Computed values

We ran DFT-HSE06 on K_i in wurtzite BeO [P63mc] and found that its nearest-neighbor K-O distance (charge state +1) is 2.11 Å and its nearest-neighbor K-O distance (charge state 0) is 2.11 Å. When K_Ge in alpha-quartz GeO2 is calculated with DFT-HSE06 (remark: this charge state isn't settled), the nearest-neighbor K-O distance (charge state +2) is 2.59 Å, the K off-site displacement, q = +2 is 1.72 Å, the nearest-neighbor K-O distance (charge state 0) is 2.48 Å, the K off-site displacement, q = 0 is 1.41 Å, the nearest-neighbor K-O distance (charge state -1) is 2.53 Å and the K off-site displacement, q = -1 is 1.40 Å. When K_Sr in cubic TiSrO3 is calculated with DFT-HSE06 (remark: the perfect host is probably unstable at 0 K; this charge state isn't settled), the nearest-neighbor K-O distance (charge state +1) is 2.73 Å and the K off-site displacement, q = +1 is 0.02 Å.